MoSi$_2$ (#139), C11b structure, in shear on (001) along [100], other stresses relaxed
functional: r2SCAN
remark: this method missed its lab check
ideal shear strength (first peak of the true stress): 37.0 GPa
ratio of the ideal strength to the shear modulus: 0.174

SrAlGe (P-6m2), r2SCAN structure
functional: LAK
remark: the lattice has imaginary phonons at 295 K in one or more functionals
ballistic conductance per area (across the (0001) plane): 0.293 ×10¹⁵ S/m²
ballistic conductance per area (across the (10-10) plane): 0.404 ×10¹⁵ S/m²
ballistic conductance per area (across the (11-20) plane): 0.401 ×10¹⁵ S/m²
ballistic conductance per area (across the (10-11) plane): 0.373 ×10¹⁵ S/m²